First-principles data

compound, symmetry, theory, result
triclinic C₁₁H₁₁NO₆, "P1̄, triclinic", r²SCAN+rVV10 shifted to the HSE06 gap, direct optical absorption onset E_onset at 1 μm⁻¹ 3.90 eV; calculated absorption edge offset above Eg 0.01 eV; direct optical absorption onset E_onset at 10 μm⁻¹ 4.00 eV; coefficient of direct absorption for 589 nm light 0.00 per μm; photovoltaic efficiency limit of a 0.5 μm film from direct optical transitions 0.1 %
tetragonal Ni-Rh-Zn compound Ni₄RhZn₅, "P4/mmm, tetragonal", r2SCAN, atomic volume 11.9 Å3/atom
monoclinic Cs₂CrP₃O₁₀, "P2₁/c, monoclinic", r²SCAN+U, effective mass of electrons 42.00 m₀
tetragonal Y-Mg-Cu compound Y₅Mg₄Cu, "P4/mmm, tetragonal", r2SCAN, average QTAIM atomic volume of Y 22.3 Å³; average QTAIM atomic volume of Mg 30.0 Å³; average QTAIM atomic volume of Cu 30.3 Å³
LaPtGe2, Cmcm, r2SCAN, mean Bader effective charge QB of La 1.59 e; mean Bader effective charge QB of Pt -1.27 e; mean Bader effective charge QB of Ge -0.16 e
monoclinic Ca₂MgTeO₆, "C2/m, monoclinic", r²SCAN shifted to the HSE06 gap, refractive index in the long-wavelength limit 1.83; ε∞ 3.34; refractive index at 589 nm 1.85; long-wavelength birefringence 0.019; optical birefringence at 589 nm 0.020; Abbe number 50
orthorhombic vanadium tungsten boride (VW₂B₄), "Immm, orthorhombic", r2SCAN, elastic stiffness C11 627 GPa; elastic stiffness C12 153 GPa; elastic stiffness C13 208 GPa; elastic stiffness C22 523 GPa; elastic stiffness C23 244 GPa; elastic stiffness C33 589 GPa
tetragonal lanthanum indium antimonide (La₂InSb₄), "P4̄m2, tetragonal", r²SCAN+rVV10, bare intraband plasma frequency ħω_p 3.87 eV; smallest principal value of unscreened ħω_p 1.52 eV; first (lowest) plasmon energy 13.71 eV; solar-weighted absorptance of an optically thick sample 51 %; T_vis of a 10 nm film 27 %; energy width ΔE of the hyperbolic window 0.00 eV
monoclinic scandium indium chloride (ScInCl₆), "C2, monoclinic", r²SCAN+rVV10, calculated band-gap energy 3.86 eV
rhombohedral La-Y-Mg-Au compound LaY₂MgAu₄, "R3̄m, rhombohedral", r2SCAN, K0 70 GPa
orthorhombic Sc-Zr-Ru compound Sc₅ZrRu₆, "Immm, orthorhombic", r2SCAN, λ at the reflectance dip 700 nm; reflectivity at the bottom of the spectral dip 32 %
hexagonal strontium iron chromium oxide (SrFe₃Cr₉O₁₉), "P6₃/mmc, hexagonal", r²SCAN+U shifted to the HSE06 gap, calculated absorption edge offset above Eg 0.28 eV; direct optical absorption onset E_onset at 10 μm⁻¹ 2.48 eV; coefficient of direct absorption for 589 nm light 0.67 per μm; photovoltaic efficiency limit of a 0.5 μm film from direct optical transitions 20.0 %
monoclinic RbCu₂BrCl₂, "P2₁/m, monoclinic", r2SCAN, r²SCAN energy gap without spin-orbit interaction 2.05 eV
monoclinic CsSmP₄O₁₂, "P2₁/c, monoclinic", r2SCAN, hole effective mass at 3° from the a axis 14 m₀
orthorhombic Hf-Zr-V compound HfZrV₄, "F222, orthorhombic", r2SCAN, mean Bader effective charge QB of Hf 0.88 e; mean Bader effective charge QB of Zr 1.03 e; mean Bader effective charge QB of V -0.48 e
V8AlGe2, C2/m, r2SCAN, nearest-neighbour spacing d(V–V) 2.51 angstrom; minimum V–Ge interatomic distance 2.55 angstrom; minimum V–Al interatomic distance 2.57 angstrom